{"compound": "C4H7N3O4S", "space_group": "P21/c", "method": "r2SCAN+rVV10", "nitrogen 2p occupation number per atom": 3.7, "mean energy of the filled nitrogen 2p states measured from the valence band edge [eV]": -5.14, "sulfur 3p occupation number per atom": 1.3, "mean energy of the filled sulfur 3p states measured from the valence band edge [eV]": -6.41}